First-principles data

With r2SCAN+rVV10, we obtain for Cs5Na3Br8 (Pmmm) a net magnetization of 0.00 μB/atom.
With HSEsol, we obtain for As2Ba2Zn (Ibam) a net magnetization of 0.00 μB/atom.
Calculations on Na2LiSb (P63/mmc) with r2SCANh yield a net magnetization of 0.00 μB/atom.
With PBE, we obtain for L12 Fe3Ga (Pm-3m) a net magnetization of 1.74 μB/atom.
Calculations on Cl2Cr2Cu2O7 (C2) with r²SCAN yield a net magnetization of 0.00 μB/atom.
Calculations on IrTaTe4 (C2/m) with HSE06+D3 yield a net magnetization of 0.00 μB/atom.
Calculations on sinhalite (AlBMgO4) with r²SCAN yield a net magnetization of 0.00 μB/atom.
With r2SCAN+U, we obtain for FeMgO8V2 (P-1) a net magnetization of 0.00 μB/atom.
Calculations on Ge2Lu3Pd3Si (P-62m) with PBE yield a net magnetization of 0.00 μB/atom.
With r²SCAN, we obtain for BDyS3 (P6_3/m) (remark: 4f moments left out) a net magnetization of 0.00 μB/atom.
Calculations on GeMnOsV (F-43m) with r²SCAN yield a net magnetization of 0.11 μB/atom.
With r²SCAN, we obtain for GeLiMnPd (F-43m) a net magnetization of 1.04 μB/atom.
With r2SCAN+rVV10, we obtain for AgCuI2 (I-42d) a net magnetization of 0.00 μB/atom.
With r2SCAN+rVV10, we obtain for AcKTe2 (Fm-3m) a net magnetization of 0.00 μB/atom.
Calculations on B2InTi2 (P-6m2) with PBE yield a net magnetization of 0.00 μB/atom.
With HSEsol, we obtain for AlKS2 (Pna2_1) a net magnetization of 0.00 μB/atom.
With PBE, we obtain for AgBiSr (P6_3mc) a net magnetization of 0.00 μB/atom.
Calculations on Cu2GeTe4Tl2 (Fmm2) with HSEsol yield a net magnetization of 0.00 μB/atom.
Calculations on TmMg8 (C2/m) with r²SCAN (remark: 4f moments left out) yield a net magnetization of 0.00 μB/atom.
Calculations on KLiMoO4 (P6_3) with r²SCAN yield a net magnetization of 0.00 μB/atom.
With PBE, we obtain for KCrCl3 (Pnma) a net magnetization of 0.00 μB/atom.
With r2SCAN+rVV10, we obtain for Ba2CoRhN2 (P-3m1) a net magnetization of 0.00 μB/atom.
Calculations on SeTl2 (P-3m1) with rev-vdW-DF2 yield a net magnetization of 0.00 μB/atom.
Calculations on AuI6Nb (R-3) with r²SCAN yield a net magnetization of 0.00 μB/atom.